ZrMnGe2 [P4/nmm], Mo substituting for Mn, 1 in 8 by DFT (PBEsol) (remark: doubtful) -> net spin moment of the cell 14.01 μB
pyrite-type GeN2, Nb_Ge, 1/16 substitution by DFT (PBEsol) -> net spin moment of the cell 1 μB, largest spin moment on one atom 0.494 μB
β-indium monoselenide, Co_Se, x_Co = 6.25% by r²SCAN+rVV10 (remark: doubtful) -> net spin moment of the cell 1.001 μB, largest spin moment on one atom 1.729 μB
Cs2SeS2 [Cmc2_1, no. 36], V_Cs^{0} (site 1 of 2), cell size N_atoms = 40 by r²SCAN+rVV10 -> net spin moment of the cell 1 μB, largest spin moment on one atom 0.101 μB
La2FeAlO6 [C2/m, no. 12], N_O (5-fold site), x_N = 4.17% by AM05 -> net spin moment of the cell 19 μB, largest spin moment on one atom 3.888 μB
monoclinic indium germanate, Fe_In, 1/8 substitution by DFT (r2SCAN) -> net spin moment of the cell 5 μB, largest spin moment on one atom 4.073 μB
PNO [Cc], F substituting for O, 1 in 12 by r²SCAN+D3(BJ) -> net spin moment of the cell 1 μB, largest spin moment on one atom 0.161 μB
LaH2Cl, V_H^{0} (6-fold site) in a sheet, cell size N_atoms = 72 by r²SCAN+D3(BJ) -> net spin moment of the cell 1 μB, largest spin moment on one atom 0.064 μB
ferric vanadate [I-4m2, no. 119], Fe_V^{0}, cell size N_atoms = 24 by DFT (r2SCAN) -> net spin moment of the cell 3 μB, largest spin moment on one atom 3.693 μB
In3Ga3P4As2 [Pmm2], neutral As vacancy (next to 2 Ga and 2 In), 24-atom cell by DFT (r2SCAN) (remark: doubtful) -> net spin moment of the cell 0.500 μB, largest spin moment on one atom 0.054 μB
wolframite-type indium vanadate, Te_In, 1/4 substitution by r²SCAN+rVV10 -> net spin moment of the cell 1 μB, largest spin moment on one atom 0.691 μB
wurtzite aluminum nitride [P6_3mc, no. 186], aluminum-site vanadium, 1/36 substitution by DFT (PBEsol) -> net spin moment of the cell 2 μB, largest spin moment on one atom 1.485 μB
B-type scandia [C2/m, no. 12], Cr_Sc (site 3 of 3), 1/12 substitution by vdW-DF-cx -> net spin moment of the cell 3 μB, largest spin moment on one atom 2.675 μB
K2H2VOF5 [C2/c, no. 15], Ti_V, 1/4 substitution by DFT (r2SCAN) -> net spin moment of the cell 7 μB, largest spin moment on one atom 1.650 μB
HfSn3S7Se [Cm, no. 8], As_S (site 5 of 7), 1/14 substitution by DFT (PBEsol) -> net spin moment of the cell 1 μB, largest spin moment on one atom 0.609 μB
RbFeS2O8 [P-3], neutral O vacancy (2-fold site), 36-atom cell by DFT (r2SCAN) (remark: not the ground state) -> net spin moment of the cell 15 μB, largest spin moment on one atom 4.072 μB
RbPb2Br5 [Fmmm], In substituting for Pb, 1 in 8 by DFT (r2SCAN) -> net spin moment of the cell 1 μB, largest spin moment on one atom 0.345 μB
MnPt8 [I4/mmm, no. 139], Ni_Pt (next to 1 Mn and 11 Pt), 1/24 substitution by r²SCAN+rVV10 (remark: doubtful) -> net spin moment of the cell 16.89 μB
Al7P3As4 [R3m, no. 160], V_As^{0} (site 4 of 4), cell size N_atoms = 42 by rMS-RPBEl (remark: doubtful) -> net spin moment of the cell 0.111 μB, largest spin moment on one atom 0.006 μB
Ag2FeSnSe4 [Pmn2_1, no. 31], Sb_Sn, 1/4 substitution by r²SCAN+rVV10 (remark: doubtful: the moment doesn't fit the electron count, so bands are partly filled on this k-mesh) -> net spin moment of the cell 0.853 μB, largest spin moment on one atom 3.455 μB
La2NiZnO6 [C2/m, no. 12], V_O^{0} (5-fold site), cell size N_atoms = 40 by DFT (r2SCAN) -> net spin moment of the cell 2 μB, largest spin moment on one atom 0.707 μB
layered hexagonal MgMoN2, Er_Mo, 1/8 substitution by DFT (PBEsol) (remark: doubtful) -> net spin moment of the cell 3.441 μB, largest spin moment on one atom 2.891 μB
NaCoF3 [Cmcm, no. 63], O_F (site 1 of 2), 1/18 substitution by AK13 -> net spin moment of the cell 19 μB, largest spin moment on one atom 2.921 μB
Mg5Ni3O8 [R-3m, no. 166], V_Mg^{0} (site 1 of 3), cell size N_atoms = 32 by DFT (r2SCAN) -> net spin moment of the cell 9.998 μB, largest spin moment on one atom 1.631 μB